Computed values

Crystal; Space group; Case; Method; Quadrupole coupling eQVzz/h of ¹⁴N [MHz]; Net spin on the atom (in its Voronoi cell) [electrons]
wurtzite AlN; #186; Ti–Zn defect pair (Ti_{Al}–Zn_{Al}), charge -1, spin 1/2, about Cs symmetry, nucleus: N with 2 Al at 1.84 Å, 1 Ti at 1.90 Å and 1 Zn at 2.05 Å, 1.9 Å from the atom with the most spin; r2SCAN on HSE06 geometries; -1.17; -0.012